First-principles data

When Rh5Ru4 [No. 139] is calculated with optB88-vdW, the N(E) within ~0.4 eV of EF is 1.028 states/eV per atom.
When a (010)-oriented surface of CoGe4Pt2 [No. 12] (8.3 Å film) is calculated with hybrid DFT (HSE06), the theoretical energy gap is 0.00 eV.
We ran DFT (PBEsol) on a neutral Vac_Sr center (10-fold site) in Ba2PdSr2 [No. 123] (30-atom cell, from the pure elements) and found that its E_form is 1.36 eV.
We ran hybrid DFT (HSE06) on a (010)-oriented surface of ordered Ge0.5Si0.5O2 [No. 65] (9.2 Å film) and found that its E_surf is 1.22 J m-2.
We ran DFT (r2SCAN) on the (110) surface of YZrCo2 [P4/mmm] (9.0 Å film) and found that its electron work function is 3.64 eV.
We ran hybrid DFT (HSE06) on a (0001) film of CoNi3Cu2 (about 12 Å thick) and found that its theoretical energy gap is 0.00 eV.
When a (001)-oriented surface of CaSnZn [No. 62] (11.9 Å film) is calculated with hybrid DFT (HSE06) (remark: doubtful), the electron work function is 2.44 eV.
We ran DFT (PBEsol) on AtOTl3 [No. 194] (remark: without LO-TO splitting) and found that its top zone-centre optical mode is 314 cm-1.
When the (001) surface of Pd2InSb [P21/c] (15.4 Å film) is calculated with DFT (PBEsol), the electron work function is 4.43 eV.
When the (110) surface of Rb2HgO2 [I4/mmm] (11.6 Å film) is calculated with hybrid DFT (HSE06), the conduction band minimum below the vacuum level is 1.17 eV.
When a 2D sheet of Cu2MoSe4 is calculated with hybrid DFT (HSE06), the theoretical maximum gap around the Fermi energy is 1.704 eV and the theoretical energy of the lowest unoccupied state relative to the highest occupied state is 1.704 eV.
Measurements on undoped O3TiZn (R-3) find a band gap of 3.1 eV. When a Rh_Ti center in ilmenite-type O3TiZn (1 in 8) is calculated with DD-r2SCANH (remark: doubtful), the theoretical maximum gap around the Fermi energy is 1.989 eV.